{"compound": "In5GaPAs5", "space_group": "Cm", "method": "r2SCAN", "ρ [g/cm³]": 5.384, "average nearest-neighbour interatomic distance [angstrom]": 2.536, "a-axis lattice constant [angstrom]": 7.347, "lattice constant b [angstrom]": 12.74, "c-axis lattice parameter [angstrom]": 7.334, "conventional unit-cell parameter β [°]": 109.4}
{"compound": "Ba2La2Co4O11", "space_group": "Pmmm", "method": "HSE06", "density of states within about 0.4 eV of the Fermi energy [states/eV per atom]": 0.100, "spin polarization P close to the Fermi level [%]": 47.30, "maximum local spin moment [Bohr magnetons]": 2.601}
{"compound": "ruthenia", "space_group": "P42/mnm", "system": "F at the O position, 1-in-16 replacement", "method": "r2SCAN", "density of states within about 0.4 eV of the Fermi energy [states/eV per atom]": 0.575}
{"compound": "Ba5CaSi12", "space_group": "C2/m", "system": "far pair", "method": "HSE06", "remark": "doubtful: it includes the strain energy of another functional's geometry", "pair interaction energy (negative = attractive) [eV]": -0.030}
{"compound": "ZrIr(001) surface", "space_group": "Cmcm", "system": "slab thickness = 4.3 Å", "method": "r2SCAN+SOC", "remark": "doubtful: it includes the strain energy of another functional's geometry", "E_surf [J/m2]": 1.92}
{"compound": "UCuGa", "space_group": "P63/mmc", "method": "MACE-MPA-0 (machine-learned potential)", "volume per atom [Å3/atom]": 17.7}
{"compound": "FePdNi3(001) surface", "space_group": "P-1", "system": "slab thickness = 10.7 Å", "method": "r2SCAN", "calculated E_gap [eV]": 0.00}
{"compound": "CaAu2AgZn2", "space_group": "P-3m1", "system": "Ga substituting for Zn, 1 in 12", "method": "PBEsol", "density of states within about 0.4 eV of the Fermi energy [states/eV per atom]": 0.351}
{"compound": "UNCl", "space_group": "P4/nmm", "system": "(100) surface, 11.4 Å film", "method": "PBEsol", "average nearest-neighbour interatomic distance [angstrom]": 2.418, "extent of the slab's atomic coordinates along the surface normal [angstrom]": 9.587, "minimum interatomic distance [angstrom]": 2.115}
{"compound": "GaBAs2", "space_group": "P3m1", "system": "Se at the As position (site 3 of 6), 1-in-24 replacement", "method": "BEEF-vdW", "remark": "doubtful: the moment doesn't fit the electron count, so bands are partly filled on this k-mesh", "total spin magnetic moment of the cell [Bohr magnetons]": 0.555, "maximum local spin moment [Bohr magnetons]": 0.056}
{"compound": "Rb2Ag4S3", "space_group": "C2/m", "system": "Sb at the S position (site 3 of 3), 1-in-12 replacement", "method": "AM05", "remark": "doubtful: it includes the strain energy of another functional's geometry", "substitutional energy [eV]": 1.91}
{"compound": "LiCaAs", "system": "(001) film, about 8 Å thick, with Sr for the outermost Ca", "method": "HSE06", "IP [eV]": 2.26}